α-bismuth(III) selenide / r2SCAN+D3 / mean Born charge of Bi 5.15 e / largest principal refractive index 4.24 / lowest optical vibration 40 cm⁻¹